DFT results

When FeNi (tetrataenite, P4/mmm) is measured, the density is 8.275 g/cm³ (calculated from cell). We ran r2SCAN on FeNi [C2/m] (remark: elastically unstable) and found that its crystal density is 8.46 g/cc.
We ran r2SCAN+rVV10 on BiCuSnSe3 [P21/m] and found that its Bi 6s PDOS per atom integrated over occupied states is 2.0, its occupied Bi 6s band centre relative to the VBM is -10.76 eV, its Bi 6p PDOS per atom integrated over occupied states is 2.3, its Cu 3d PDOS per atom integrated over occupied states is 9.8, its occupied Cu 3d band centre relative to the VBM is -2.25 eV and its Sn 5s PDOS per atom integrated over occupied states is 1.9.
When NaScCr2O8·2H2O [#15] is calculated with r2SCAN shifted to the HSE06 gap, the absorption threshold for vertical transitions at α = 1 μm⁻¹ is 4.22 eV, the computed onset energy in excess of the band gap Eg is 0.02 eV, the absorption threshold for vertical transitions at α = 10 μm⁻¹ is 4.32 eV, the direct-transition absorption coefficient α(589 nm) is 0.00 per μm and the theoretical maximum power conversion efficiency of a 0.5 μm thick solar cell from direct absorption is 0.0 %.
When Ba3Pd4Sn2 [C2/m] is calculated with r2SCAN, the electric field gradient Vzz at Sn is 4.27 ×10²¹ V/m² and the EFG asymmetry (Sn) is 0.12.
When C10H7CuN7O [#2] is calculated with r2SCAN+rVV10, the mean Bader basin volume V_Bader of Cu is 9.8 Å^3, the mean Bader basin volume V_Bader of C is 8.8 Å^3, the mean Bader basin volume V_Bader of O is 12.8 Å^3, the mean Bader basin volume V_Bader of N is 17.9 Å^3 and the mean Bader basin volume V_Bader of H is 5.3 Å^3.
We ran r2SCAN on Sn4Au2Ag [#12] and found that its unscreened Drude plasma energy is 6.20 eV, its minimum unscreened ħω_p over polarizations is 4.86 eV, its lowest plasmon frequency is 12.12 eV, its −Re(ε)/Im(ε) at a wavelength of 633 nm is 0.83, its total solar absorptance of an opaque surface is 23 % and its light transmittance τv of a 10 nm layer is 17 %.
We ran r2SCAN on GaHf [#141] and found that its size of the Ga NMR quadrupolar coupling CQ is 11.1 MHz and its highest Ga NQR frequency is 6.16 MHz.
When UAcRa2O6 [#225] is calculated with r2SCAN+U, the computed band gap Eg is 2.62 eV.